DFT results

formula; space group; theory; remark; excess enthalpy over a mechanical mixture of P42/mnm MgTe and P42/mnm MgS [meV per atom]
Mg4Te3S; Amm2; SOGGA; doubtful: the cell and its end members may not have kept one structure; 30.38
Mg₂TeS; Cmmm; LDA (VWN); doubtful: it includes the strain energy of another functional's geometry; 20.05